DFT results

SG4 run on Ni3Si in No. 221, Cd(Si) center, site fraction 1/8 finished: density of states within about 0.4 eV of the Fermi level = 0.821 states/eV per atom
HSE run on Ca3CuN2O in P4/mmm (remark: doubtful: it includes the strain energy of another functional's geometry) finished: formation energy = -1.2 eV/atom
PET-OMat-S (machine-learned potential) run on Hf3Zr3CoIn2 in P-62m finished: formation energy = -0.2 eV/atom
HSE run on RbNa2AuO2 in Pnnm, (100) surface, 11.2 Å film finished: electron affinity = 1.7 eV
HISS run on Cd2Zn2S3Se(11-20) surface in No. 160, d_slab = 6.0 Å finished: electron affinity = 3.5 eV
SevenNet-l3i5 (machine-learned potential) run on layered perovskite Sr2RuO4(100) surface in No. 139, d_slab = 7.7 Å finished: surface energy = 0.9 J/m2
DFT-LDA run on NaPSe3 in No. 2 finished: computed widest gap near the Fermi level = 1.000 eV, computed gap between filled and empty levels = 1.000 eV
r²SCAN run on La6RhCo2(11-20) surface in No. 162, d_slab = 7.0 Å finished: mean distance to the nearest neighbour = 2.537 Å, distance between the film's outermost nuclei = 5.301 Å, shortest distance between two atoms = 2.268 Å
r²SCAN+D3(BJ) run on MgPb2I6 in No. 12 finished: volume = 41 Å³/atom
DFT-LDA run on Au8CuGe2 in C2/m, (010) surface, 16.0 Å film (remark: doubtful: it includes the strain energy of another functional's geometry) finished: surface energy = 1.4 J/m2
r²SCAN run on Hf2ZrPd9 in No. 123, neutral Va(Pd) center (site 2 of 4), relative to the pure elements, supercell of 24 atoms finished: formation energy = 2.4 eV
r²SCAN run on Ba2Zn3In4Sn in No. 115, neutral Zn(In) center (site 2 of 3), supercell size: 30 atoms finished: density of states within about 0.4 eV of the Fermi level = 0.364 states/eV per atom